First-principles data

Crystal & Symmetry & Case & Theory & Remark & Result \\
\hline
Al(NMe2)3 adsorbed on hydroxylated α-Al2O3(0001), with 15.3 bridging OH per nm² & - & molecular adsorbate, areal density 0.73 nm⁻² & r²SCAN+rVV10 & - & shortest interfacial Al-O bond, adsorbate Al to substrate O 1.89 Å; shortest hydrogen bond donated by surface O-H groups, H···N distance 1.63 Å; largest adsorption-induced change in Al-N bond length 0.097 Å; largest adsorption-induced change in C-N bond length 0.014 Å \\
amorphous InGaZnO₄ (a-InGaZnO₄) & - & Ga atom (with a share of the trapped electrons; neighbours O at 1.85, 1.86 and 1.93 Å; nearest metal In at 2.73 Å; 1.71 Å from the defect) at an O vacancy (charge 0; the missing O was bonded to 2 In and 1 Ga; nearest metals In at 1.4 Å, Ga at 1.7 Å, In at 2.2 Å, Ga at 3.7 Å and Ga at 3.7 Å) & r²SCAN ΔSCF & not checked against measurements; a learned potential made the glass & core-electron binding energy shift ΔCEBE of Ga 2p from the Ga mean in the defect-free film -0.03 eV \\
N on O's site in amorphous In-Ga-Zn oxide (In:Ga:Zn = 1:3:2) & - & at an O site originally bonded to Ga at 1.89 Å, Zn at 1.99 Å, Zn at 1.99 Å, Zn at 2.00 Å & HSE06 & a learned potential made the glass; not checked against measurements, and a related check on crystals missed; one site in one model & reaction energy ΔE for V_O (charge 0) + ½N₂ → filled site (charge -1) with EF at the conduction band minimum (negative if favourable) -0.03 eV; reaction energy ΔE for V_O (charge +2) + ½N₂ → filled site (charge -1) with EF at the conduction band minimum (negative if favourable) 0.41 eV \\
diamond cubic elemental silicon & - & complex of substitutional Ag and a H interstitial defect (Ag_{Si}–Hᵢ), charge +1, spin 1/2, about C1 symmetry, nucleus: Si with 4 Si at 2.36 to 2.37 Å, 3.76 Å from the atom with the most spin & HSE06 & the isotropic part lacks core polarization & ²⁹Si A-tensor principal component of least magnitude -13.8 MHz; intermediate-magnitude principal value of the ²⁹Si hyperfine tensor -14.4 MHz; ²⁹Si principal hyperfine coupling constant of largest magnitude -28.0 MHz \\
hafnium disilicide (HfSi₂) & Cmcm & off-center substitutional N at the Si site, Si site, Wyckoff 4c, nearest neighbor Si, dNN = 2.58 Å & LAK + defect scattering theory & not checked against measurements & Δρ0,avg/c in the dilute limit 64.2 μΩ cm per at.% \\
gaseous SeO2Cl2 & - & name: dichlorodioxoselenium & ωB97M-V without VV10//ωB97X-D3(BJ) & - & μ 2.31 D \\
solid W(C9H14Si)(CO)3 (C9H14Si has SMILES C[Si](C)(C)c1ccccc1) & - & molecular solid, P-1, 2 f.u. per primitive cell, assumed isostructural with the molybdenum analogue & r²SCAN-D4//rev-vdW-DF2 & the same calculation in rev-vdW-DF2 missed its lab check on differences between like compounds & static sublimation energy without vibrational contributions 113.9 kJ mol⁻¹; sublimation enthalpy at 298 K, estimated as the static lattice energy magnitude minus 2RT 108.9 kJ mol⁻¹; change in D4 dispersion energy on sublimation (static, gas minus crystal) 62.0 kJ mol⁻¹ \\
bare (111)-oriented copper surface & - & surface Cu atom (bonded to 9 Cu, and to Si of the adsorbate; 0.1 Å above the adsorbate-free surface's top heavy atom; one of 2 alike) beside the adsorbed product of the step SiMe3(NMe2) → SiMe3* + NMe2*, at a coverage of 1.14/nm² & r²SCAN+rVV10 & the product may have lower forms & shortest Cu–Cu bond length 2.45 Å; maximum Cu–Cu bond length 2.56 Å; Cu–Si bond length to the adsorbate 2.59 Å \\
amorphous InGaO_x (In/Ga = 2/1) & - & In atom (bonded to 6 O at 2.09 to 2.34 Å), defect-free quenched configuration #1 & r2SCAN & such values missed their lab check, which had only other elements; a learned potential made the glass & ¹¹⁵In C_Q -150 MHz; quadrupolar asymmetry 0.80 \\
reaction 20 CoSi2(s) + Co(iPr-amd)2(g) → Si3N4(s) + 21 CoSi(s) + 16 SiC(s) + 17 H2(g) & - & iPr-amd: N,N'-diisopropylacetamidinate & RPBE//rev-vdW-DF2 & this method missed its lab check, putting depositions too far uphill & reaction energy from total electronic energies -4.65 eV; Gibbs reaction energy at 200 °C, all gases at 1 bar each -15.94 eV; Gibbs reaction energy at 300 °C, all gases at 1 bar each -17.53 eV; Gibbs reaction energy at 400 °C, all gases at 1 bar each -19.12 eV \\
SnS-type GeSe monolayer & - & at +2% strain along the armchair axis with the other axis held, in a form with the cell's two metals shifted opposite ways, on the polar form's lattice & r2SCAN & not checked against measurements & energy relative to the polar phase 233.34 meV per 4-atom cell \\
N₂H₄ adsorbed on (110)-oriented molybdenum after prior adsorption of 1.7 C₅H₅ groups per nm² & - & surface cell area 1.75 nm² & rev-vdW-DF2 & - & nearest-neighbour N_ads–Mo_surf distance 2.28 Å; N–H bond distance in the adsorbate 1.03 Å; adsorbate N–N bond length 1.46 Å \\
4H-carborundum & - & complex of C-site O and a vacant Si site (OC–VSi), 4H polytype, charge 0, spin 1, on the hexagonal site of C and the quasi-cubic site of Si, about Cs symmetry, nucleus: Si with 4 C at 1.84 to 1.90 Å, 1.84 Å from the atom with the most spin, mean of 2 alike & r²SCAN on HSE06 geometries & the isotropic part lacks core polarization & isotropic hyperfine interaction with the ²⁹Si nucleus 11.5 MHz; anisotropic part b of the silicon-29 hyperfine interaction (where A∥ = a + 2b) -0.79 MHz \\
clean Ge(111)-2×2 with adatoms & - & reaction PH3(g) → PH2* + H* (dissociative adsorption; PH2 goes to the Ge rest atom and H to the Ge adatom) at an adatom and the nearest rest atom (bare Ge and bare Ge), 1.66 nm² cell & r²SCAN+rVV10 & - & ZPE correction to the activation barrier, relative to the adsorbed state -0.12 eV; ZPE contribution to the saddle-point energy relative to the separated reactants -0.04 eV; ΔE_ZPE of adsorption, prior to reaction 0.08 eV; zero-point energy correction to the reaction energy from the separated reactants to the product 0.03 eV \\
Cl loss from MoCl₃* to give MoCl₂* and Cl* on the Si-terminated (10-11) facet of hexagonal-phase MoSi₂ & - & - & harmonic transition-state theory on rev-vdW-DF2 & this method missed its lab check on barriers; a bond is so stretched that an adsorbate may be little more than its pieces; no saddle, as the path falls straight to the products & base-10 logarithm of the per-site reverse rate constant in s⁻¹ at 300 °C and unit coverages 5.2 \\
gaseous Ru(OAc)3 & - & - & PBE0-D3(BJ) & - & electric dipole moment 0.13 D; HOMO level -6.73 eV; calculated HOMO-LUMO separation 4.00 eV; ZPVE 411.0 kJ mol⁻¹; standard molar entropy S°_m(298 K) 522 J/(mol K); harmonic wavenumber of the strongest infrared band 1540 cm^-1 \\
a vacancy of Sn in free-standing monolayer SnSe (puckered) & - & - & r²SCAN+rVV10 & not checked against measurements & neutral formation energy referenced to α-Sn 1.33 eV; neutral defect formation energy (Sn-rich) 1.33 eV; neutral defect formation energy (Se-rich) 0.68 eV \\
cation-deficient wurtzite ZnO with 4.17% of cation sites vacant to compensate Ge on 4.17% of cation sites & - & zero stress, one Zn₄₄Ge₂O₄₈ special quasirandom structure (SQS), single-domain & LDA & the same calculation in r2SCAN+rVV10 missed its lab check & piezoelectric coefficient d33 12.8 pm/V; piezoelectric coefficient d31 -6.5 pm/V; piezoelectric coefficient d15 -14.0 pm/V; thin-film piezoelectric coefficient d33,f along c, substrate-clamped 6.33 pm/V \\
cyclo[CH(O)CHCH₂CH₂CHCH]* → chd* + O* on Rh(211) & - & chd: 1,3-cyclohexadiene & harmonic transition-state theory on r²SCAN+rVV10//rev-vdW-DF2 & the same calculation in rev-vdW-DF2 missed its lab check on barriers; the slab's lower magnetic state isn't used & log10 of the forward rate constant in s⁻¹ at 200 °C 8.4; log10 of the forward rate constant in s⁻¹ at 300 °C 9.2; log10 of the forward rate constant in s⁻¹ at 400 °C 9.8; base-10 logarithm of the per-site reverse rate constant in s⁻¹ at 300 °C and unit coverages -4.0 \\
hydroxylated α-cristobalite SiO₂(101) (single silanols, 4.9 OH/nm²) & - & Cl atom (bonded to Si; accepting an H bond from O; one of 2 alike) of intact adsorbed SiCl2, at a coverage of 0.61/nm² & HSE06 ΔSCF on r²SCAN+rVV10 geometries & its lab check passed, but had no case like this; at best metastable, as a reacted form is lower & Cl 2p3/2 binding energy (referenced to the vacuum level of the adsorbate-free surface, calibrated to one measured line) 204.69 eV \\
the aqueous reaction CH3C(O)OOH + GeH2(OH)(SiH3) → CH3COOH + GeH(OH)2(SiH3) & - & undissociated molecules at 1 mol/L in pure water, no explicit solvent & ωB97M-V/C-PCM//B3LYP-D4 & checked against only a few measurements & ΔG_rxn at 25 °C -371.2 kJ mol⁻¹ \\
Ni(PF3)4 adsorbed on Al/Ni-terminated NiAl(110) & - & - & rev-vdW-DF2 & - & ΔZPVE on adsorption 0.01 eV; net Bader charge of the adsorbate -0.12 e; Δφ on adsorption at 1.64 nm² per adsorbate -0.06 eV; largest harmonic frequency of the adsorbed species 896 cm^-1 \\
Si₃Ge (space group P-4m2) with 4.17% of the Si atoms replaced by Sb (1.5×10²¹ cm⁻³) & - & ordered alloy, periodic array of neutral dopants, site beside 2 Si and 2 Ge, at the undoped r2SCAN lattice, site symmetry mm2 & r2SCAN & the same calculation in HSE06 missed its lab check; another form is close in energy, and other methods may prefer it & Δm*_opt/m*_opt due to SOC (rigid-band undoped host, same electron count) 0.0 % \\
non-crystalline Si₃N₄ & - & reaction Si-N + NH3 → Si-NH2 + H-N of one molecule with one Si-N bond, for one representative 1.84 Å Si–N bond, attacked Si coordinated by 4 N, leaving N by 3 Si, at 102° and 118° to the breaking bond & r²SCAN on r²SCAN+rVV10 geometries & barely checked against measurements; a learned potential made the glass; other bonds change too; probably about 0.2 eV too low, to judge by coupled cluster on molecules; the highest of 2 saddles; a higher saddle may lie on the way & relative TS energy ΔETS (w.r.t. the gas-phase reactant and guest-free glass) 2.63 eV \\